Computed values

- a rearranged form of amorphous Si3N4 with F and NH, after adsorbing 3.4 HF per nm², 1.16 nm² cell: r2SCAN+rVV10 (remark: a rebuilt layer, which a real surface needn't reach; from a provisional projection; one patch of a glass that a learned potential made) bond-averaged ICOHP before surface treatment for the retained back bonds to nitrogen of a raised surface silicon atom binding 1 added F -8.24 eV, mean ICOHP after surface treatment for the intact silicon–nitrogen back bonds of a lifted surface Si attached to 1 added F -8.49 eV